Simulation summary

Task: estimate the HSE06+SOC result for holes in AgCuTe3Ti (space group C2/m).
Answer: Seebeck coefficient at 600 K and a carrier concentration of 1e+18 cm⁻³ 216 μV K⁻¹, Seebeck coefficient at 600 K and a carrier concentration of 1e+19 cm⁻³ 383 μV K⁻¹, Seebeck coefficient at 600 K and a carrier concentration of 1e+20 cm⁻³ 213 μV K⁻¹ and Seebeck coefficient at 600 K and a carrier concentration of 1e+21 cm⁻³ 68 μV K⁻¹

Task: estimate the r2SCAN+SOC result for conduction electrons in terbium formate (space group R3m).
Answer: Seebeck coefficient at 600 K and a carrier concentration of 1e+18 cm⁻³ -678 μV K⁻¹, Seebeck coefficient at 600 K and a carrier concentration of 1e+19 cm⁻³ -480 μV K⁻¹, Seebeck coefficient at 600 K and a carrier concentration of 1e+20 cm⁻³ -286 μV K⁻¹ and Seebeck coefficient at 600 K and a carrier concentration of 1e+21 cm⁻³ -116 μV K⁻¹

Q: What does r2SCAN+SOC give for holes in GaO3Y (space group C2/c)?
A: The Seebeck coefficient at 600 K and a carrier concentration of 1e+18 cm⁻³ is 715 μV K⁻¹, the Seebeck coefficient at 600 K and a carrier concentration of 1e+19 cm⁻³ is 516 μV K⁻¹, the Seebeck coefficient at 600 K and a carrier concentration of 1e+20 cm⁻³ is 320 μV K⁻¹ and the Seebeck coefficient at 600 K and a carrier concentration of 1e+21 cm⁻³ is 134 μV K⁻¹.

Task: estimate the HSE06+SOC result for electrons in γ′-GaSe (space group R-3m).
Answer: Seebeck coefficient at 600 K and a carrier concentration of 1e+18 cm⁻³ -405 μV K⁻¹, Seebeck coefficient at 600 K and a carrier concentration of 1e+19 cm⁻³ -242 μV K⁻¹, Seebeck coefficient at 600 K and a carrier concentration of 1e+20 cm⁻³ -165 μV K⁻¹ and Seebeck coefficient at 600 K and a carrier concentration of 1e+21 cm⁻³ -81 μV K⁻¹

Q: What does HSE06+SOC give for conduction electrons in CuK2S4V (space group Fddd)?
A: The Seebeck coefficient at 600 K and a carrier concentration of 1e+18 cm⁻³ is -745 μV K⁻¹, the Seebeck coefficient at 600 K and a carrier concentration of 1e+19 cm⁻³ is -546 μV K⁻¹, the Seebeck coefficient at 600 K and a carrier concentration of 1e+20 cm⁻³ is -348 μV K⁻¹ and the Seebeck coefficient at 600 K and a carrier concentration of 1e+21 cm⁻³ is -154 μV K⁻¹.

Task: estimate the r2SCAN+SOC result for holes in sodium hexafluorotitanate (space group P321) (remark: The holes are so heavy that they may hop rather than move in bands, which the calculation assumes).
Answer: Seebeck coefficient at 600 K and a carrier concentration of 1e+18 cm⁻³ 897 μV K⁻¹, Seebeck coefficient at 600 K and a carrier concentration of 1e+19 cm⁻³ 699 μV K⁻¹, Seebeck coefficient at 600 K and a carrier concentration of 1e+20 cm⁻³ 500 μV K⁻¹ and Seebeck coefficient at 600 K and a carrier concentration of 1e+21 cm⁻³ 302 μV K⁻¹

Q: What does r2SCAN+SOC give for holes in O6SrTeTi (space group P312) (remark: The holes are so heavy that they may hop rather than move in bands, which the calculation assumes)?
A: The Seebeck coefficient at 600 K and a carrier concentration of 1e+18 cm⁻³ is 826 μV K⁻¹, the Seebeck coefficient at 600 K and a carrier concentration of 1e+19 cm⁻³ is 628 μV K⁻¹, the Seebeck coefficient at 600 K and a carrier concentration of 1e+20 cm⁻³ is 429 μV K⁻¹ and the Seebeck coefficient at 600 K and a carrier concentration of 1e+21 cm⁻³ is 229 μV K⁻¹.

Task: estimate the r2SCAN+SOC result for holes in Cu2HfS3 (space group P2_1/m) (remark: The undoped crystal's own electrons and holes change the coefficient by 10 μV/K or more up to 10¹⁸ per cm³ at 600 K and up to 10¹⁹ at 900 K, and the second set's often at heavier doping and lower temperature too. Those values hang on the gap, and on giving electrons and holes the same relaxation time. r2SCAN usually makes a gap too narrow. HSE06 gives these bands a gap of 1.40 eV).
Answer: Seebeck coefficient at 600 K and a carrier concentration of 1e+18 cm⁻³ 562 μV K⁻¹, Seebeck coefficient at 600 K and a carrier concentration of 1e+19 cm⁻³ 401 μV K⁻¹, Seebeck coefficient at 600 K and a carrier concentration of 1e+20 cm⁻³ 220 μV K⁻¹ and Seebeck coefficient at 600 K and a carrier concentration of 1e+21 cm⁻³ 103 μV K⁻¹

Task: estimate the r2SCAN+SOC result for holes in InRh2SbTa2 (space group I-42d) (remark: The undoped crystal's own electrons and holes change the coefficient by 10 μV/K or more up to 10¹⁹ per cm³ at 900 K, and the second set's often at heavier doping and lower temperature too. Those values hang on the gap, and on giving electrons and holes the same relaxation time. HSE06 gives these bands a gap of 1.21 eV).
Answer: Seebeck coefficient at 600 K and a carrier concentration of 1e+18 cm⁻³ 606 μV K⁻¹, Seebeck coefficient at 600 K and a carrier concentration of 1e+19 cm⁻³ 410 μV K⁻¹, Seebeck coefficient at 600 K and a carrier concentration of 1e+20 cm⁻³ 226 μV K⁻¹ and Seebeck coefficient at 600 K and a carrier concentration of 1e+21 cm⁻³ 104 μV K⁻¹

Task: estimate the r2SCAN+SOC result for conduction electrons in BaCdGe (space group P6_3/mmc) (remark: The undoped crystal's own electrons and holes change the coefficient by 10 μV/K or more up to 10²⁰ per cm³ at 300 K, up to 10²¹ at 600 K and up to 10²¹ at 900 K, and the second set's often at heavier doping and lower temperature too. Those values hang on the overlap, and on giving electrons and holes the same relaxation time. r2SCAN can close a real gap. HSE06 gives these bands no gap).
Answer: Seebeck coefficient at 600 K and a carrier concentration of 1e+18 cm⁻³ -4 μV K⁻¹, Seebeck coefficient at 600 K and a carrier concentration of 1e+19 cm⁻³ -6 μV K⁻¹, Seebeck coefficient at 600 K and a carrier concentration of 1e+20 cm⁻³ -21 μV K⁻¹ and Seebeck coefficient at 600 K and a carrier concentration of 1e+21 cm⁻³ -71 μV K⁻¹

Q: What does HSE06+SOC give for holes in La3NOSe2 (space group C2/m)?
A: The Seebeck coefficient at 600 K and a carrier concentration of 1e+18 cm⁻³ is 717 μV K⁻¹, the Seebeck coefficient at 600 K and a carrier concentration of 1e+19 cm⁻³ is 519 μV K⁻¹, the Seebeck coefficient at 600 K and a carrier concentration of 1e+20 cm⁻³ is 322 μV K⁻¹ and the Seebeck coefficient at 600 K and a carrier concentration of 1e+21 cm⁻³ is 139 μV K⁻¹.

Q: What does r2SCAN+SOC give for holes in MgZn2O3 (space group Imm2)?
A: The Seebeck coefficient at 600 K and a carrier concentration of 1e+18 cm⁻³ is 756 μV K⁻¹, the Seebeck coefficient at 600 K and a carrier concentration of 1e+19 cm⁻³ is 558 μV K⁻¹, the Seebeck coefficient at 600 K and a carrier concentration of 1e+20 cm⁻³ is 364 μV K⁻¹ and the Seebeck coefficient at 600 K and a carrier concentration of 1e+21 cm⁻³ is 190 μV K⁻¹.